Relaxed structures from a DFT study of Pt on Ge's site at the Lomer edge dislocation in Ge (Fd-3m)

They can include metastable forms and reference structures, such as a clean host or a free molecule. Learned potentials proposed many of the starting structures, and made any amorphous part.

The defect in the dipole's cell (Ge559Pt), relaxed in r2SCAN:
560
Lattice="19.962 -20.1924 -2.0262 19.9653 20.1924 1.9898 0 0 16.0607" pbc="T T T"
Ge 20.073 -18.021 -0.017
Ge 22.172 -16.584 -0.019
Ge 18.215 -16.51 -0.003
Ge 20.497 -12.265 -0.016
Ge 24.502 -12.271 -0.023
Ge 16.588 -12.214 -0.014
Ge 12.661 -12.09 -0.013
Ge 10.645 -10.769 -0.011
Ge 14.664 -10.767 -0.012
Ge 18.56 -10.795 -0.015
Ge 22.502 -10.817 -0.021
Ge 26.567 -10.848 -0.026
Ge 8.647 -6.776 -0.008
Ge 12.64 -6.775 -0.012
Ge 16.514 -6.612 -0.013
Ge 20.386 -6.495 -0.019
Ge 24.415 -6.456 -0.024
Ge 28.537 -6.324 -0.028
Ge 32.644 -6.287 -0.031
Ge 10.642 -5.477 -0.01
Ge 6.783 -5.268 -0.007
Ge 14.504 -5.268 -0.012
Ge 18.348 -5.059 -0.017
Ge 22.324 -5.037 -0.021
Ge 26.383 -4.964 -0.026
Ge 34.815 -4.944 -0.032
Ge 30.561 -4.781 -0.03
Ge 9.401 -1.313 -0.009
Ge 11.892 -1.314 -0.01
Ge 5.647 -0.823 -0.004
Ge 15.649 -0.821 -0.016
Ge 1.626 -0.739 -0.001
Ge 19.677 -0.748 -0.018
Ge 23.712 -0.699 -0.021
Ge 27.803 -0.578 -0.027
Ge 37.513 -0.629 -0.033
Pt 33.575 -0.509 -0.035
Ge 32.866 -1.913 1.81
Ge 34.917 -3.418 1.928
Ge 37.149 -2.079 1.949
Ge 19.689 -19.437 1.985
Ge 22.344 -15.153 1.99
Ge 18.38 -15.113 2.004
Ge 20.411 -13.684 1.997
Ge 24.43 -13.736 1.986
Ge 16.524 -13.586 1.994
Ge 10.645 -9.433 1.997
Ge 14.66 -9.428 1.995
Ge 18.556 -9.402 1.993
Ge 22.497 -9.368 1.987
Ge 26.563 -9.348 1.984
Ge 30.604 -9.33 1.978
Ge 8.632 -8.108 1.999
Ge 12.655 -8.106 1.996
Ge 16.584 -7.983 1.994
Ge 20.483 -7.921 1.99
Ge 24.495 -7.92 1.985
Ge 28.57 -7.832 1.981
Ge 10.643 -4.176 1.998
Ge 6.871 -3.906 2
Ge 14.417 -3.907 1.996
Ge 18.163 -3.642 1.99
Ge 22.139 -3.604 1.986
Ge 26.24 -3.502 1.981
Ge 30.553 -3.245 1.974
Ge 8.872 -2.6 1.998
Ge 12.416 -2.602 1.998
Ge 5.195 -2.22 2.003
Ge 16.092 -2.219 1.992
Ge 20.038 -2.156 1.99
Ge 24.051 -2.116 1.987
Ge 28.205 -1.989 1.982
Ge 8.282 1.972 2.002
Ge 13.016 1.972 1.994
Ge 4.12 2.116 2.006
Ge 17.184 2.114 1.99
Ge 21.204 2.156 1.987
Ge 25.157 2.212 1.983
Ge 36.147 2.255 1.959
Ge 28.847 2.57 1.958
Ge 32.42 2.565 1.99
Ge 10.648 3.242 1.998
Ge 6.313 3.498 2.002
Ge 14.985 3.498 1.994
Ge 19.098 3.604 1.99
Ge 23.084 3.638 1.986
Ge 26.846 3.886 1.977
Ge 34.414 3.889 1.973
Ge 30.628 4.138 1.952
Ge 8.621 7.83 1.999
Ge 12.671 7.833 1.996
Ge 16.751 7.927 1.993
Ge 20.764 7.925 1.988
Ge 24.668 7.976 1.983
Ge 28.603 8.093 1.979
Ge 10.643 9.34 1.997
Ge 14.681 9.354 1.995
Ge 18.752 9.377 1.992
Ge 22.696 9.399 1.986
Ge 26.596 9.417 1.983
Ge 24.738 13.58 1.984
Ge 20.859 13.705 1.99
Ge 16.827 13.752 1.994
Ge 22.901 15.133 1.987
Ge 18.92 15.167 1.992
Ge 33.396 -0.549 3.904
Ge 35.627 0.847 3.947
Ge 20.051 -18.035 3.996
Ge 22.155 -16.59 3.994
Ge 18.174 -16.548 3.996
Ge 20.495 -12.265 4.003
Ge 24.501 -12.271 3.994
Ge 16.585 -12.215 4.002
Ge 12.658 -12.098 4
Ge 10.645 -10.772 4.003
Ge 14.66 -10.771 4.002
Ge 18.559 -10.796 4.001
Ge 22.502 -10.816 3.997
Ge 26.566 -10.849 3.991
Ge 8.646 -6.777 4.008
Ge 12.639 -6.776 4.004
Ge 16.513 -6.612 4.002
Ge 20.386 -6.495 3.996
Ge 24.417 -6.454 3.992
Ge 28.539 -6.316 3.99
Ge 32.644 -6.29 3.976
Ge 10.642 -5.477 4.006
Ge 6.782 -5.268 4.008
Ge 14.503 -5.268 4.004
Ge 18.348 -5.059 3.998
Ge 22.326 -5.036 3.995
Ge 26.385 -4.959 3.99
Ge 34.789 -4.911 3.959
Ge 30.58 -4.778 3.979
Ge 9.399 -1.313 4.006
Ge 11.89 -1.312 4.005
Ge 5.639 -0.822 4.011
Ge 15.649 -0.821 3.999
Ge 1.609 -0.742 4.011
Ge 19.68 -0.747 3.997
Ge 23.718 -0.696 3.994
Ge 37.494 -0.681 3.971
Ge 27.822 -0.561 3.986
Ge 7.868 0.555 4.009
Ge 13.422 0.556 4.002
Ge 3.766 0.696 4.012
Ge 17.524 0.696 3.998
Ge 21.563 0.748 3.994
Ge 25.597 0.817 3.993
Ge 29.362 1.304 3.982
Ge 31.855 1.304 3.996
Ge 10.648 4.779 4.006
Ge 6.442 4.96 4.01
Ge 14.855 4.961 4.002
Ge 18.918 5.039 3.997
Ge 22.9 5.057 3.993
Ge 26.751 5.252 3.983
Ge 34.478 5.259 3.981
Ge 30.628 5.446 3.97
Ge 8.596 6.311 4.007
Ge 12.697 6.313 4.004
Ge 16.826 6.459 4
Ge 20.86 6.495 3.996
Ge 24.74 6.603 3.989
Ge 28.624 6.749 3.978
Ge 32.611 6.764 3.979
Ge 18.752 10.832 4
Ge 22.695 10.794 3.993
Ge 26.596 10.759 3.99
Ge 14.679 10.861 4.001
Ge 24.67 12.208 3.992
Ge 16.748 12.285 3.999
Ge 20.765 12.276 3.996
Ge 12.662 12.378 3.998
Ge 19.096 16.61 3.992
Ge 23.085 16.552 3.995
Ge 21.211 18.043 3.992
Ge 19.686 -19.441 6.005
Ge 22.336 -15.159 6.003
Ge 18.357 -15.136 6.008
Ge 20.396 -13.699 6.004
Ge 24.424 -13.74 5.999
Ge 16.519 -13.586 6.01
Ge 10.644 -9.436 6.013
Ge 14.657 -9.431 6.01
Ge 18.555 -9.402 6.008
Ge 22.499 -9.364 6.001
Ge 26.564 -9.346 5.999
Ge 30.605 -9.327 5.992
Ge 8.632 -8.11 6.015
Ge 12.654 -8.108 6.011
Ge 16.582 -7.984 6.009
Ge 20.483 -7.921 6.005
Ge 24.497 -7.917 6
Ge 28.573 -7.826 5.997
Ge 10.643 -4.175 6.013
Ge 6.87 -3.906 6.015
Ge 14.418 -3.906 6.011
Ge 18.167 -3.641 6.005
Ge 22.147 -3.601 6.001
Ge 26.26 -3.495 5.996
Ge 34.945 -3.477 5.986
Ge 30.598 -3.241 5.985
Ge 8.871 -2.6 6.013
Ge 12.416 -2.601 6.012
Ge 5.193 -2.22 6.018
Ge 16.094 -2.219 6.007
Ge 20.043 -2.155 6.005
Ge 24.062 -2.112 6.001
Ge 37.147 -2.097 5.981
Ge 28.232 -1.972 5.995
Ge 32.97 -1.964 5.961
Ge 8.277 1.972 6.017
Ge 13.015 1.973 6.009
Ge 4.109 2.113 6.021
Ge 17.183 2.114 6.006
Ge 21.202 2.157 6.002
Ge 25.154 2.217 6
Ge 36.064 2.219 5.983
Ge 28.836 2.593 5.991
Ge 32.385 2.596 6.003
Ge 10.645 3.242 6.013
Ge 6.306 3.497 6.017
Ge 14.985 3.498 6.01
Ge 19.097 3.604 6.005
Ge 23.08 3.641 6.003
Ge 26.834 3.899 5.996
Ge 34.386 3.902 5.99
Ge 30.609 4.167 5.991
Ge 8.621 7.83 6.015
Ge 12.671 7.834 6.012
Ge 16.751 7.928 6.008
Ge 20.765 7.925 6.004
Ge 24.669 7.975 5.997
Ge 28.607 8.085 5.988
Ge 10.644 9.341 6.012
Ge 14.681 9.354 6.008
Ge 18.752 9.378 6.007
Ge 22.697 9.399 6.001
Ge 26.6 9.412 5.994
Ge 24.737 13.579 6
Ge 20.856 13.707 6.002
Ge 16.812 13.775 5.991
Ge 22.9 15.134 6.002
Ge 18.916 15.173 5.999
Ge 20.052 -18.036 8.015
Ge 22.156 -16.591 8.01
Ge 18.175 -16.549 8.017
Ge 20.494 -12.266 8.006
Ge 24.499 -12.273 8.005
Ge 16.585 -12.215 8.018
Ge 12.657 -12.098 8.022
Ge 14.659 -10.771 8.019
Ge 18.558 -10.796 8.015
Ge 22.501 -10.817 8.005
Ge 26.565 -10.849 8.003
Ge 8.647 -6.778 8.022
Ge 12.639 -6.775 8.018
Ge 16.515 -6.612 8.016
Ge 20.388 -6.493 8.011
Ge 24.422 -6.451 8.006
Ge 28.552 -6.306 8.003
Ge 32.654 -6.3 8
Ge 10.642 -5.477 8.02
Ge 6.783 -5.268 8.022
Ge 14.504 -5.268 8.018
Ge 18.35 -5.059 8.013
Ge 22.329 -5.035 8.009
Ge 26.393 -4.955 8.005
Ge 34.807 -4.944 7.999
Ge 30.603 -4.769 8
Ge 9.398 -1.313 8.021
Ge 11.89 -1.312 8.02
Ge 5.638 -0.823 8.026
Ge 15.649 -0.821 8.015
Ge 1.607 -0.745 8.028
Ge 19.681 -0.747 8.013
Ge 23.72 -0.695 8.009
Ge 37.495 -0.689 7.996
Ge 27.826 -0.559 8.005
Ge 33.392 -0.548 8.002
Ge 7.866 0.555 8.024
Ge 13.422 0.556 8.017
Ge 3.763 0.695 8.028
Ge 17.525 0.696 8.013
Ge 21.564 0.749 8.009
Ge 25.598 0.819 8.007
Ge 35.621 0.829 7.999
Ge 29.36 1.307 8.004
Ge 31.852 1.306 8.004
Ge 10.647 4.78 8.021
Ge 6.438 4.959 8.024
Ge 14.854 4.962 8.017
Ge 18.917 5.04 8.013
Ge 22.896 5.06 8.011
Ge 26.747 5.26 8.005
Ge 34.474 5.262 8.001
Ge 30.613 5.467 8.002
Ge 8.594 6.311 8.022
Ge 12.696 6.314 8.019
Ge 16.825 6.46 8.016
Ge 20.857 6.498 8.013
Ge 24.736 6.606 8.008
Ge 28.613 6.764 8.004
Ge 32.607 6.767 8.001
Ge 18.747 10.841 8.009
Ge 22.694 10.794 8.008
Ge 26.6 10.751 8.005
Ge 14.68 10.862 8.014
Ge 24.674 12.203 8.006
Ge 16.741 12.299 8.007
Ge 20.765 12.279 8.01
Ge 12.666 12.379 8.013
Ge 19.099 16.602 8.011
Ge 23.084 16.552 8.01
Ge 21.208 18.041 8.009
Ge 19.689 -19.439 10.026
Ge 22.343 -15.155 10.016
Ge 18.379 -15.115 10.011
Ge 20.41 -13.685 10.011
Ge 24.429 -13.737 10.013
Ge 16.524 -13.586 10.026
Ge 10.645 -9.433 10.028
Ge 14.66 -9.428 10.025
Ge 18.557 -9.401 10.022
Ge 22.497 -9.367 10.013
Ge 26.564 -9.346 10.009
Ge 30.604 -9.328 10.009
Ge 8.63 -8.108 10.03
Ge 12.654 -8.106 10.026
Ge 16.584 -7.982 10.023
Ge 20.483 -7.921 10.018
Ge 24.496 -7.919 10.012
Ge 28.572 -7.829 10.007
Ge 10.644 -4.176 10.028
Ge 6.871 -3.907 10.03
Ge 14.418 -3.906 10.026
Ge 18.167 -3.642 10.02
Ge 22.148 -3.601 10.017
Ge 26.261 -3.496 10.013
Ge 34.947 -3.48 10.014
Ge 30.6 -3.243 10.017
Ge 8.872 -2.6 10.028
Ge 12.416 -2.602 10.027
Ge 5.193 -2.22 10.034
Ge 16.094 -2.219 10.022
Ge 20.043 -2.155 10.02
Ge 24.062 -2.113 10.016
Ge 37.148 -2.099 10.01
Ge 28.232 -1.973 10.014
Ge 32.973 -1.966 10.041
Ge 8.277 1.972 10.031
Ge 13.015 1.972 10.024
Ge 4.11 2.112 10.036
Ge 17.183 2.114 10.02
Ge 21.202 2.157 10.017
Ge 25.154 2.216 10.016
Ge 36.066 2.217 10.018
Ge 28.837 2.594 10.016
Ge 32.387 2.595 10.005
Ge 10.645 3.242 10.028
Ge 6.306 3.497 10.031
Ge 14.984 3.498 10.025
Ge 19.097 3.604 10.02
Ge 23.081 3.64 10.018
Ge 26.834 3.898 10.014
Ge 34.389 3.901 10.011
Ge 30.612 4.166 10.013
Ge 8.621 7.832 10.028
Ge 12.671 7.835 10.026
Ge 16.751 7.93 10.023
Ge 20.76 7.931 10.019
Ge 24.668 7.975 10.018
Ge 28.606 8.086 10.019
Ge 10.645 9.343 10.027
Ge 14.682 9.357 10.024
Ge 18.746 9.388 10.022
Ge 22.695 9.4 10.018
Ge 26.599 9.413 10.017
Ge 30.61 9.42 10.012
Ge 24.739 13.578 10.013
Ge 20.858 13.706 10.02
Ge 16.824 13.757 10.024
Ge 22.901 15.133 10.016
Ge 18.919 15.17 10.021
Ge 20.073 -18.024 12.029
Ge 22.17 -16.585 12.024
Ge 18.217 -16.512 12.017
Ge 20.497 -12.265 12.025
Ge 24.502 -12.271 12.02
Ge 16.588 -12.214 12.034
Ge 12.661 -12.09 12.035
Ge 10.645 -10.769 12.036
Ge 14.663 -10.767 12.032
Ge 18.56 -10.795 12.03
Ge 22.502 -10.817 12.021
Ge 26.567 -10.848 12.018
Ge 8.646 -6.777 12.037
Ge 12.64 -6.775 12.034
Ge 16.514 -6.612 12.031
Ge 20.387 -6.494 12.025
Ge 24.417 -6.455 12.019
Ge 28.54 -6.317 12.013
Ge 32.645 -6.292 12.021
Ge 10.641 -5.477 12.036
Ge 6.782 -5.268 12.038
Ge 14.504 -5.268 12.033
Ge 18.348 -5.059 12.028
Ge 22.325 -5.036 12.024
Ge 26.385 -4.961 12.019
Ge 34.791 -4.916 12.038
Ge 30.58 -4.783 12.02
Ge 9.399 -1.313 12.036
Ge 11.891 -1.313 12.035
Ge 5.64 -0.823 12.042
Ge 15.649 -0.821 12.029
Ge 1.61 -0.743 12.046
Ge 19.68 -0.747 12.027
Ge 23.719 -0.696 12.024
Ge 37.495 -0.684 12.021
Ge 27.824 -0.562 12.024
Ge 7.868 0.555 12.039
Ge 13.422 0.556 12.032
Ge 3.766 0.695 12.044
Ge 17.525 0.696 12.028
Ge 21.564 0.748 12.024
Ge 25.599 0.816 12.022
Ge 29.363 1.303 12.025
Ge 31.856 1.303 12.011
Ge 10.648 4.78 12.035
Ge 6.441 4.961 12.038
Ge 14.855 4.962 12.032
Ge 18.918 5.039 12.027
Ge 22.898 5.058 12.025
Ge 26.752 5.252 12.028
Ge 34.478 5.259 12.021
Ge 30.629 5.446 12.035
Ge 8.597 6.312 12.036
Ge 12.697 6.314 12.033
Ge 16.826 6.46 12.03
Ge 20.858 6.497 12.026
Ge 24.741 6.602 12.025
Ge 28.626 6.749 12.03
Ge 32.612 6.763 12.023
Ge 18.747 10.84 12.035
Ge 22.692 10.796 12.025
Ge 26.595 10.759 12.022
Ge 14.68 10.861 12.035
Ge 24.669 12.209 12.022
Ge 16.741 12.298 12.039
Ge 20.763 12.281 12.029
Ge 12.666 12.377 12.037
Ge 19.1 16.602 12.032
Ge 23.085 16.551 12.026
Ge 21.209 18.04 12.027
Ge 33.395 -0.552 12.1
Ge 35.63 0.843 12.052
Ge 19.716 -19.429 14.037
Ge 22.345 -15.152 14.033
Ge 18.382 -15.114 14.037
Ge 20.41 -13.685 14.034
Ge 24.431 -13.736 14.029
Ge 16.524 -13.587 14.04
Ge 10.645 -9.431 14.043
Ge 14.661 -9.428 14.04
Ge 18.557 -9.401 14.038
Ge 22.497 -9.368 14.03
Ge 26.563 -9.348 14.025
Ge 30.604 -9.33 14.024
Ge 8.631 -8.107 14.045
Ge 12.656 -8.106 14.041
Ge 16.585 -7.982 14.039
Ge 20.484 -7.921 14.034
Ge 24.495 -7.92 14.028
Ge 28.569 -7.833 14.023
Ge 10.644 -4.175 14.043
Ge 6.872 -3.907 14.045
Ge 14.418 -3.906 14.041
Ge 18.164 -3.642 14.035
Ge 22.14 -3.603 14.031
Ge 26.241 -3.502 14.026
Ge 30.558 -3.25 14.023
Ge 8.872 -2.6 14.044
Ge 12.416 -2.602 14.042
Ge 5.195 -2.22 14.05
Ge 16.092 -2.219 14.038
Ge 20.038 -2.156 14.035
Ge 24.052 -2.116 14.031
Ge 37.149 -2.08 14.044
Ge 28.208 -1.991 14.026
Ge 8.282 1.972 14.046
Ge 13.016 1.972 14.039
Ge 17.183 2.114 14.035
Ge 21.204 2.156 14.032
Ge 25.157 2.213 14.03
Ge 36.148 2.251 14.042
Ge 28.85 2.571 14.05
Ge 32.425 2.561 14.019
Ge 10.648 3.243 14.043
Ge 6.313 3.498 14.046
Ge 14.985 3.498 14.04
Ge 19.098 3.604 14.035
Ge 23.083 3.639 14.033
Ge 26.847 3.885 14.034
Ge 34.418 3.887 14.028
Ge 8.621 7.83 14.043
Ge 12.671 7.833 14.041
Ge 16.751 7.928 14.038
Ge 20.764 7.925 14.034
Ge 24.668 7.977 14.03
Ge 28.603 8.093 14.028
Ge 10.644 9.341 14.043
Ge 14.681 9.354 14.042
Ge 18.752 9.378 14.037
Ge 22.696 9.399 14.032
Ge 26.596 9.417 14.029
Ge 24.737 13.58 14.03
Ge 20.856 13.708 14.039
Ge 22.899 15.135 14.034
Ge 18.916 15.174 14.044
Ge 34.92 -3.423 14.067
Ge 4.12 2.115 14.05
Ge 30.633 4.136 14.053
Ge 16.814 13.772 14.056
Ge 32.869 -1.927 14.187
Ge 13.422 0.556 16.047
Ge 17.524 0.696 16.043
Ge 21.561 0.747 16.04
Ge 25.591 0.812 16.037
Ge 35.623 0.887 16.033
Ge 29.391 1.241 16.035
Ge 31.928 1.222 16.038
Ge 14.855 4.961 16.047
Ge 18.918 5.038 16.042
Ge 22.899 5.058 16.04
Ge 26.749 5.255 16.035
Ge 34.478 5.259 16.031
Ge 30.625 5.472 16.032
Ge 12.697 6.313 16.049
Ge 16.826 6.459 16.046
Ge 20.859 6.495 16.042
Ge 24.739 6.604 16.037
Ge 28.616 6.759 16.034
Ge 32.618 6.771 16.031
Ge 18.752 10.832 16.045
Ge 22.694 10.795 16.039
Ge 26.596 10.759 16.036
Ge 14.679 10.861 16.049
Ge 24.67 12.208 16.037
Ge 16.749 12.284 16.048
Ge 20.765 12.277 16.043
Ge 23.086 16.553 16.042
Ge 21.211 18.043 16.045
Ge 7.873 0.556 16.055
Ge 3.778 0.698 16.059
Ge 10.648 4.779 16.051
Ge 6.443 4.961 16.054
Ge 8.597 6.312 16.052
Ge 12.663 12.377 16.053
Ge 19.096 16.609 16.053
